When the (10-10) surface of Hf2TaC3 (P-3m1) (11.1 Å film) is calculated with r²SCAN (remark: doubtful: it includes the strain energy of another functional's geometry), the specific surface energy is 3.9 J/m².
We ran GGA-PBE on a wurtzite indium antimonide(11-20) slab (6.8 Å thin film) (remark: doubtful: it includes the strain energy of another functional's geometry) and found that its specific surface energy is 0.3 J/m².
We ran GGA-PBEsol on a Pd2SiGe(010) slab (Pmc2_1) (12.3 Å thin film) and found that its specific surface energy is 1.8 J/m².
We ran r²SCAN on a rocksalt sodium hydride(110) slab (6.8 Å thin film) and found that its specific surface energy is 0.5 J/m².
We ran GGA-PBEsol on the (001) surface of CrB-type NbB (Cmcm) (6.3 Å film) (remark: doubtful: it includes the strain energy of another functional's geometry) and found that its specific surface energy is 3.6 J/m².
When a Ga3AlAs4(11-20) slab (R3m) (10.0 Å thin film) is calculated with LDA (remark: doubtful: it includes the strain energy of another functional's geometry), the specific surface energy is 0.8 J/m².
We ran GGA-PBE on a LaCu2(11-20) slab (P6/mmm) (8.6 Å thin film) and found that its specific surface energy is 1.3 J/m².
We ran MACE-MPA-0 (machine-learned potential) on a MgZnO2(10-10) slab (R-3m) (3.5 Å thin film) and found that its specific surface energy is 1.4 J/m².
When a titanium(001) slab (Fm-3m) (6.2 Å thin film) is calculated with MEAM (force field), the specific surface energy is 2.2 J/m². In experiments on Ti (P63/mmc), the mean surface energy is 1.7 J/m².
We ran MACE-MPA-0 (machine-learned potential) on the (11-20) surface of TiWN2 (P-6m2) (7.1 Å film) and found that its specific surface energy is 2.1 J/m².
We ran GGA-PBEsol on a FeB-type YNi(010) slab (10.3 Å thin film) (remark: doubtful: it includes the strain energy of another functional's geometry) and found that its specific surface energy is 1.4 J/m².
When a HfVSi(100) slab (P4/nmm) (5.4 Å thin film) is calculated with r²SCAN, the specific surface energy is 2.8 J/m².
When a BaGe5(110) slab (Imma) (4.2 Å thin film) is calculated with GGA-PBEsol, the specific surface energy is 0.5 J/m².
When a Li3Al2GaO6(10-10) slab (P31m) (13.9 Å thin film) is calculated with GGA-PBE, the specific surface energy is 1.0 J/m².
When a lanthanum copper oxytelluride(100) slab (P4/nmm) (8.4 Å thin film) is calculated with PET-OMAD-S (machine-learned potential), the specific surface energy is 0.5 J/m².
When a GaAlN2(11-20) slab (R3m) (9.5 Å thin film) is calculated with WC (remark: doubtful: it includes the strain energy of another functional's geometry), the specific surface energy is 2.2 J/m².
When the (010) surface of YScN2 (C2/m) (5.0 Å film) is calculated with GGA-PBEsol, the specific surface energy is 2.7 J/m².
We ran GGA-PBEsol on the (11-20) surface of MgSiO3 (R3c) (4.9 Å film) (remark: doubtful: it includes the strain energy of another functional's geometry) and found that its specific surface energy is 1.3 J/m².
We ran r²SCAN on the (100) surface of MgAlB4 (Immm) (4.6 Å film) and found that its specific surface energy is 2.7 J/m².
We ran GGA-PBEsol on a SbSe3(100) slab (P4/mmm) (5.8 Å thin film) and found that its specific surface energy is 0.3 J/m².
We ran RPBE on a WMoGeSi3(010) slab (Amm2) (6.8 Å thin film) (remark: doubtful: it includes the strain energy of another functional's geometry) and found that its specific surface energy is 2.0 J/m².
When a cobalt monoboride(001) slab (Pnma) (7.7 Å thin film) is calculated with MACE-MPA-0 (machine-learned potential), the specific surface energy is 2.6 J/m².
When an anatase iridium oxide(110) slab (4.1 Å thin film) is calculated with GGA-PBEsol, the specific surface energy is 1.9 J/m².
We ran PBE+D3 on a lanthanum dodecaboride(001) slab (Fm-3m) (11.4 Å thin film) and found that its specific surface energy is 3.6 J/m².